* Si(100)-(2×1), with one H on each dimer atom, reaction Si-H* + SiH3(NiPr2) → Si-SiH3* + HNiPr2 (ligand exchange on a hydrogen-ended surface), 1.18 nm² cell: RPBE//r2SCAN+rVV10 (remark: not checked against measurements) adsorption energy prior to reaction, negative for binding 0.31 eV, reaction energy ΔE, separated reactants → separated products -0.12 eV, E_rxn with the gaseous product still adsorbed, relative to the separated reactants 0.27 eV, E_des of the gaseous product -0.39 eV